Simulation summary

With DFT (PBEsol), we obtain for a neutral Si-site vacancy in willemite-II Si₃N₄ (I4̄3d) (periodic cell with 28 atoms) a total spin magnetic moment of the cell of 4 μ_B and a maximum atom-resolved spin moment of 0.405 μ_B. With Stillinger-Weber (force field), we obtain for Cd₄HgTe₃Se₂ (Imm2) an isotropic aggregate V_S of 1.855 km/s and a Debye temperature from elastic wave velocities of 195.5 K.